Calculated properties

amorphous InGaZnO$_4$ generated with a cooling rate of 270 K/ps, Zn atom (bonded to 4 O; 3.81 Å from the defect) at an O vacancy holding one H (charge +1; as H on metal; the missing O was bonded to 2 In and 1 Ga; nearest metals Ga at 1.5 Å, In at 2.2 Å, In at 2.7 Å, Ga at 3.5 Å and Ga at 3.6 Å) by DFT-r2SCAN (remark: not checked against measurements; a learned potential made the glass; without the cell's charged background, about 0.2 eV higher per unit of positive charge; with the core hole its sign may differ) → initial-state ΔBE(Zn 1s) vs. the Zn mean in the defect-free film 0.22 eV, initial-state ΔBE(Zn 1s) vs. the same atom without the defect -0.04 eV